cubic LaAlO3 (Pm-3m) (+3% biaxial strain in the (110) plane, other dimensions held) was studied in SCAN, where its strain energy per atom equals 28.88 meV atom⁻¹ and its direction-averaged in-plane stress σip (positive for tension) equals 13.73 GPa.

Ga3P2As (P3m1) (+0.75% uniaxial strain along [0001]) was studied in LDA, where its cell volume per atom equals 20.5 A^3/atom.

Within PBEsol, NbWS₄ (Cm) ((100)-plane biaxial strain: +2.4%, cell clamped out of plane) is found to have a D(E) averaged from about 0.2 eV below to about 0.2 eV above EF of 0.433 states/eV per atom.

In the lab, unstrained C (diamond, Fd-3m) shows a highest zone-centre phonon of 1332.3 cm⁻¹ (Raman). Within PBEsol, cubic diamond (C) (+5.4% shear deformation between [110] and [001]) (remark: without LO-TO splitting) is found to have a highest optical phonon frequency at Γ of 1379 cm⁻¹.

Rb₂Sb₂Fe₂O₇ (P3̄m1) was studied in r2SCAN, where its net spin moment equals 0.00 μB per atom.

Within r2SCAN, Sb8Se3Te (P3m1) (-3.6% biaxial strain in the (0001) plane, other dimensions held) (remark: doubtful) is found to have a D(E) averaged from about 0.4 eV below to about 0.4 eV above EF of 0.371 states/eV per atom.

Co₂NbWO₈ (C2/m) was studied in r2SCAN, where its net spin moment equals 0.01 μB per atom.

Within PBE, Y9Sc2InN12 (C2/m) (+3% uniaxial strain along [001]) is found to have a calculated min. direct gap of 0.994 eV.

Within PET-OMat-S (machine-learned potential), Fe₄C (Pm3̄m) is found to have a compression modulus of 200 GPa.

Within r2SCAN, Mn₃Se₂ (P4mm) (+6.75% shear deformation between [100] and [001]) is found to have a D(E) averaged from about 0.2 eV below to about 0.2 eV above EF of 0.419 states/eV per atom, a spin polarization near the Fermi level of -93.93 % and a largest local magnetic moment (spin contribution) of 4.217 μ_B.

Within WC, CoCuSi₂ (Pmc2₁) (ε_biax = +2% in the (001) plane) is found to have a D(E) averaged from about 0.2 eV below to about 0.2 eV above EF of 0.324 states/eV per atom.

A sheet of CuSbBr4 was studied in PBEsol, where its calculated min. direct gap equals 0.545 eV.

Na₄Cr₄PAs₃ (Pmm2) ([001] axis strained uniaxially by +2.4%) was studied in PBEsol, where its lattice constant a equals 4.015 Å, its lattice constant b equals 8.030 Å, its unit cell dimension c equals 6.937 Å, its mass density equals 4.126 g/cc, its mean nearest-neighbour distance equals 2.599 Å and its min. Na–1NN distance equals 3.044 Å.

As measured, CaF2 (Fm-3m) has an electronic permittivity of 2.06. As measured, CaF2 (fluorite, Fm-3m) has a refractive index of 1.43 (at 1000 nm). CaF₂ (Pnnm) was studied in r²SCAN+D4, where its lowest zone-center optical phonon frequency (negative if imaginary) equals 36.96 cm⁻¹, its orientationally averaged electronic relative permittivity εr,∞ equals 2.028 and its isotropically averaged refractive index n(λ → ∞) equals 1.424.

Na₆MnCl₈ (Fm3̄m) ([110] axis strained uniaxially by -1.5%) was studied in PBEsol (remark: doubtful), where its directionally averaged hole effective mass (harmonic mean) equals 3.678 m_e.

TiSiO4 (R-3m) (at 8 GPa) was studied in PET-OMAD-S (machine-learned potential), where its cell volume per atom equals 19.0 A^3/atom.

Within r2SCAN, WMoO6 (P4cc) (-0.75% biaxial strain in the (001) plane) is found to have a cell volume per atom of 13.4 A^3/atom.

LaRu4P12 (Im-3) (-1.5% biaxial strain in the (001) plane) was studied in optB88-vdW, where its D(E) averaged from about 0.4 eV below to about 0.4 eV above EF equals 0.179 states/eV per atom, its strain energy per atom equals 7.429 meV atom⁻¹ and its direction-averaged in-plane stress σip (positive for tension) equals -5.137 GPa.

Measurements on unstrained Se (trigonal selenium, P3121) find a highest zone-centre phonon of 237 cm⁻¹ (single crystal, A1, Raman). Within PBE+D3(BJ), Se (P3₁21) (ε_biax = +1% in the (0001) plane) (remark: without LO-TO splitting) is found to have a highest optical phonon frequency at Γ of 205 cm⁻¹.

H₂Mg₂SiO₅ (Imm2) (ε_biax = -1% in the (001) plane) was studied in MACE-MPA-0+D3(BJ) (machine-learned potential), where its strain energy per atom equals 1.071 meV atom⁻¹ and its direction-averaged in-plane stress σip (positive for tension) equals -1.481 GPa.

Within HSE06, ScGaAl₂N₄ (P4̄2m) is found to have a calculated E_gap of 4.26 eV.

Within PET-OMAD-S (machine-learned potential), CdSiSbCl (P3m1) (remark: doubtful: it includes the strain energy of another functional's geometry) is found to have an E_f of 0.03 eV atom⁻¹.

Cu7Zn (P2/m) was studied in PET-OMAD-S (machine-learned potential), where its lowest zone-center optical phonon frequency (negative if imaginary) equals 79.61 cm⁻¹.

Within AM05, TiW₄Ru₅ (P4/mmm) (using the TiNb₄Ru₅ cell parameters) (remark: doubtful) is found to have a D(E) averaged from about 0.2 eV below to about 0.2 eV above EF of 1.268 states/eV per atom.

Within LDA, cubic BaZrO₃ (ε_biax = +1.5% in the (001) plane) is found to have a strain energy per atom of 7.211 meV atom⁻¹ and a direction-averaged in-plane stress σip (positive for tension) of 5.418 GPa.

Na2MgHg (P63/mmc) was studied in PET-MAD-S 1.6 (machine-learned potential), where its lowest zone-center optical phonon frequency (negative if imaginary) equals 33.20 cm⁻¹.

Within PBE, Co2PtPd (P4mm) is found to have a D(E) averaged from about 0.4 eV below to about 0.4 eV above EF of 1.215 states/eV per atom, a spin polarization near the Fermi level of -67.94 % and a largest local magnetic moment (spin contribution) of 1.962 μ_B.

Within r2SCAN, Al3AsSb2 (Imm2) is found to have a lowest zone-center optical phonon frequency (negative if imaginary) of 71.32 cm⁻¹.

Within rVV10, TiFeTe₄ (P2/m) (ε_biax = -2% in the (100) plane) is found to have a net spin moment of 0.00 μB per atom.

Within SevenNet-0 (machine-learned potential), Ag2HgSiTe4 (I-42m) is found to have an E_f of -0.13 eV atom⁻¹.

Within LDA, a sheet of Cd3ZnBr8 (on the lattice of Cd3ZnCl8) is found to have an E_vac − E_CBM of 3.56 eV.

CdHg₄Se₅ (I4̄m2) was studied in PW91, where its cell volume per atom equals 30.6 A^3/atom.